Simulation summary

BaLa2SnO6 (P21/c); SevenNet-0 (machine-learned potential) (remark: without LO-TO splitting); top optical phonon: 571 cm-1
Co2Ag3Cu (P3m1); EAM (force field) (remark: without LO-TO splitting); top optical phonon: 252 cm-1
SrAuAg2 (No. 160); PET-OMat-S (machine-learned potential) (remark: without LO-TO splitting); top optical phonon: 147 cm-1
MgPb4S2Se3 (No. 160); DFT (PBEsol) (remark: without LO-TO splitting); top optical phonon: 253 cm-1
InGa2AlO6 (No. 148); SevenNet-l3i5 (machine-learned potential) (remark: without LO-TO splitting); top optical phonon: 669 cm-1
Au2Sn3 (No. 194); PET-MAD-S 1.6 (machine-learned potential) (remark: without LO-TO splitting); top optical phonon: 139 cm-1
InGaS2Se (No. 8); DFT (PBEsol) (remark: without LO-TO splitting); top optical phonon: 321 cm-1
CaMg2P2O8 (No. 147); MACE-MPA-0 (machine-learned potential) (remark: without LO-TO splitting); top optical phonon: 1135 cm-1
Fe4CoPt3 (No. 139); DFT (PBEsol) (remark: without LO-TO splitting); top optical phonon: 262 cm-1
PbNbF6 (No. 225); DFT (PBEsol) (remark: without LO-TO splitting); top optical phonon: 579 cm-1
V4Pd (No. 69); MEAM (force field) (remark: without LO-TO splitting); top optical phonon: 264 cm-1
Ca2Cu3Ga (P63/mmc); DFT (PBEsol) (remark: without LO-TO splitting); top optical phonon: 220 cm-1